Simulation summary

According to LDA, In$_{3}$Hg$_{2}$Li$_{3}$Se$_{3}$S$_{5}$ [P1] (remark: doubtful: it includes the strain energy of another functional's geometry) has a formation energy referenced to the P$\bar{4}$ phases of Li$_{3}$Hg$_{2}$In$_{3}$Se$_{8}$ and Li$_{3}$Hg$_{2}$In$_{3}$S$_{8}$ of 5.206 meV atom⁻¹.